Computed values

Crystal & Symmetry & Method & Magnetic moment [μB per atom] \\
\hline
SrMg$_{4}$Se$_{5}$ & Imm2 & r2SCAN & 0.00 \\
In$_{2}$TeSe$_{2}$ & Cm & PBE & 0.00 \\
CaAu2Al & P63/mmc & r²SCAN+rVV10 & 0.00 \\
LuYSb$_{2}$ & R$\bar{3}$m & r²SCAN+rVV10 & 0.00 \\
lithium hexafluoroniobate (LiNbF$_{6}$) & R$\bar{3}$ & r²SCAN+rVV10 & 0.00 \\
magnesium thiogallate (MgGa$_{2}$S$_{4}$) & I$\bar{4}$2m & r²SCAN+rVV10 & 0.00 \\
calcium scandate (CaSc$_{2}$O$_{4}$) & Fd$\bar{3}$m & r2SCAN & 0.00 \\
MgBeTe$_{2}$ & I$\bar{4}$2d & r²SCAN+rVV10 & 0.00 \\